Simulation summary

When CuAgGe2P2S2 in Pm is calculated with SCAN+rVV10 (remark: doubtful: it includes the strain energy of another functional's geometry), the energy of mixing from CuGePS and AgGePS in the R3m structure is 18.50 meV/atom.

When Cu3AgGe4P4S4 in R3m, rhombohedral is calculated with HSE (remark: doubtful: it includes the strain energy of another functional's geometry), the energy of mixing from CuGePS and AgGePS in the R3m structure is 13.37 meV/atom.